First-principles data

Mn1 Nb2 Te4 in C2/m, monoclinic, spin spiral with a rotation angle of 120° | HSE06 | net moment: 0.0 μB per atom
Ag1 Al5 Co1 in R3m, rhombohedral | PET-OMat-S (machine-learned potential) | lowest optical phonon at the zone centre (negative if imaginary): 52.10 cm⁻¹